Computed values

Al2MgTe4 (I-42m, tetragonal) by r2SCAN+rVV10 → bulk modulus 34 GPa